Computed values

PbCoSe2O6 (Pna2_1)
functional: r2SCAN+U
largest on-site spin moment (sphere-integrated): 2.60 μB
mean spin-splitting energy over the uppermost 1 eV of the occupied bands: 0.010 eV
average spin splitting within 1 eV above the conduction band minimum: 0.010 eV
energy change from the most favourable altermagnetic order to the most favourable competing order: 0.2 meV per magnetic atom

Ga5PtLa2 (Cmcm)
functional: r2SCAN
5d orbital population per La atom (occupied states): 2.0
E_F-referenced center of mass of the occupied La 5d partial DOS: -2.69 eV
4f orbital population per La atom (occupied states): 0.2
E_F-referenced center of mass of the occupied La 4f partial DOS: -1.73 eV
5d orbital population per Pt atom (occupied states): 9.0
E_F-referenced center of mass of the occupied Pt 5d partial DOS: -3.37 eV

YNi6Pt6 (Immm)
functional: r2SCAN
4d orbital population per Y atom (occupied states): 2.1
E_F-referenced center of mass of the occupied Y 4d partial DOS: -3.37 eV
3d orbital population per Ni atom (occupied states): 8.7
E_F-referenced center of mass of the occupied Ni 3d partial DOS: -2.34 eV
5d orbital population per Pt atom (occupied states): 9.1
E_F-referenced center of mass of the occupied Pt 5d partial DOS: -3.41 eV

ScK3Sb2S6 (C2/m)
functional: r2SCAN+rVV10
a-axis electron effective mass: 0.41 mₑ
m_e* along b: 0.43 mₑ
effective mass of electrons along the ab-plane normal: 28 mₑ